bcc niobium, point defect Be_Nb by RPBE (remark: the same calculation in PBEsol missed its lab check) => principal value of the isotropic elastic dipole tensor, P (positive = expansive) -7.6 eV
wurtzite aluminum nitride, Zr_Al-Hᵢ, charge +1, spin 1/2, about Cs symmetry, nucleus: Zr with 5 N at 2.04 to 2.90 Å and 1 H at 2.09 Å, part of the defect, 2.09 Å from the atom with the most spin by PBEsol on HSE06 geometries (remark: this charge is never the stable one; the sign means little, as η is near 1) => quadrupole interaction constant eQV_zz/h for zirconium-91 -25.7 MHz